Computed values

Crystal; Space group; System; Method; Result
Al2PAs; P3m1; +1.2% biaxial strain in the (0001) plane; HSE06; calculated smallest valence-to-conduction band gap at the same k-point 2.517 eV
NaInSe2; #166; (0001)-plane biaxial strain: +3.6%; HSE06@PBE; calculated smallest valence-to-conduction band gap at the same k-point 1.735 eV
AlB2-type ZrB2; P6/mmm; +1% biaxial strain in the (10-10) plane, other dimensions held; PBE; near-Fermi-level density of states (DOS, window half-width ≈ 0.2 eV) 0.104 states/eV per atom
YGaN2; P3m1; -; PET-OMAD-S (machine-learned potential); B0 131 GPa